A copper substitutional on tin in orthorhombic Sr3Sn2O7 (No. 63) (1 in 4) was studied in SevenNet-0 (machine-learned potential) (remark: doubtful: the cell's symmetry or starting geometry may have kept it from a lower structure), where its substitution energy equals 5.10 eV.
Within SCAN, Hg substituting for Al (next to 1 As and 3 P) in Al6P5As (C222) (1 in 24) (remark: doubtful: it includes the strain energy of another functional's geometry) is found to have a substitution energy of 2.76 eV.
Within DFT-PBEsol, Au substituting for In in Ni3In (P63/mmc) (1 in 6) is found to have a substitution energy of 0.88 eV.
A zirconium substitutional on hafnium (15-fold site) in orthorhombic Hf3Se (No. 63) (1 in 18) was studied in hybrid DFT (HSE06), where its substitution energy equals -0.25 eV.
Within MACE-MPA-0 (machine-learned potential), a silver substitutional on zinc in wurtzite zinc telluride (1 in 18) is found to have a substitution energy of 1.03 eV.
P substituting for Se in CdAl2S3Se (P1) (1 in 5) was studied in DFT-PBEsol, where its substitution energy equals 2.12 eV.
Cd substituting for Al (site 2 of 2) in NbPt12Al3 (P4/mmm) (1 in 6) was studied in DFT-PBEsol, where its substitution energy equals 1.95 eV.
Within hybrid DFT (HSE06), a zinc substitutional on bismuth in orthorhombic Bi2Al4O9 (No. 55) (1 in 4) (remark: doubtful: it includes the strain energy of another functional's geometry) is found to have a substitution energy of 2.33 eV.
Within DFT (LDA), a gallium substitutional on indium in cubic MgAgCuIn (No. 216) (1 in 8) (remark: doubtful: it includes the strain energy of another functional's geometry) is found to have a substitution energy of -0.10 eV.
Within DFT-PBEsol, C substituting for B in La3Pt9ZnB2 (P-3m1) (1 in 4) is found to have a substitution energy of 2.04 eV.
A bismuth substitutional on lead (site 2 of 2) in monoclinic Pb6Se5 (No. 12) (1 in 18) was studied in DFT (r2SCAN) (remark: doubtful: the cells may differ in a second way, such as a distortion that only some of them made, so their differences needn't come from the stated change), where its substitution energy equals 0.81 eV.
Within hybrid DFT (HSE06), a zinc substitutional on gallium (site 4 of 7) in trigonal Ga7AlN6As2 (No. 156) (1 in 21) is found to have a substitution energy of -0.61 eV.
Within MACE-MPA-0 (machine-learned potential), a cobalt substitutional on ruthenium in cubic MnRuNiAl (No. 216) (1 in 8) is found to have a substitution energy of 0.01 eV.
Within DFT (r2SCAN), Nb substituting for W (site 3 of 3) in W3MoS2Te6 (Pmm2) (1 in 6) (remark: doubtful: it includes the strain energy of another functional's geometry) is found to have a substitution energy of -1.13 eV.
Within hybrid DFT (HSE06), a zirconium substitutional on scandium in cubic ScIrRh6 (No. 225) (1 in 4) is found to have a substitution energy of 0.04 eV.
Within DFT (r2SCAN), a hafnium substitutional on niobium in tetragonal NbMo3 (No. 123) (1 in 8) is found to have a substitution energy of 0.23 eV.